Calculated properties

* BaSrScHfO6 (space group #216): BLYP electronic DOS in a window of about ±0.2 eV centered on the Fermi energy 0.682 states/eV per atom
* InAlPSb (space group P21/m), +2% biaxial strain in the (001) plane: HSE06 electronic DOS in a window of about ±0.2 eV centered on the Fermi energy 0.237 states/eV per atom, average in-plane stress (σxx + σyy)/2 (tensile > 0) 1.553 GPa
* ordered Mg0.5Cd0.5B2 (space group #8): PBEsol formation enthalpy 0.2 eV/atom
* SrCaCoMoO6 (space group #82): r2SCAN a-axis length 5.412 angstrom, cell parameter along the c axis 8.092 angstrom, mass density 5.304 g/cm^3, mean distance to the closest neighbouring atom 2.047 angstrom
* CuAlGaTe4 (space group #16): SevenNet-0 (machine-learned potential) lowest zone-centre optic mode frequency (negative when imaginary) 52.14 1/cm
* SrW2Se6 (space group #12): PBEsol hole effective mass (harmonic mean over directions) 0.289 m_e, median optical transition energy 1.618 eV
* Ag5Te2Cl (space group #12), using the Ag5Se2Cl cell parameters: HSE06 me* 0.25 m_e
* Pb2SnMg2Se5 (space group #107): HSE12s calculated Eg (direct) 0.939 eV
* Sc3Al (space group Pm-3m), on the lattice of Sc3Sn: r2SCAN electronic DOS in a window of about ±0.2 eV centered on the Fermi energy 1.523 states/eV per atom, Fermi velocity averaged over the Fermi surface 2.289 10⁵ m/s, G_VRH 39.26 GPa, E_VRH 94.49 GPa, single-crystal elastic constant C11 91.05 GPa, single-crystal elastic constant C12 34.10 GPa
* BaSrZrMnO6 (space group #216), parallel spins: HSE06 total magnetic moment per atom 0.3 μB per atom
* La4AsPTe2 (space group #25), -2% equibiaxial strain in (001): EV93 electronic DOS in a window of about ±0.2 eV centered on the Fermi energy 0.374 states/eV per atom
* In2Ga2B4AsP7 (space group #1), ordered, space group P1, 26% unlike pairs: PET-OMat-S (machine-learned potential) volume 17 Å3/atom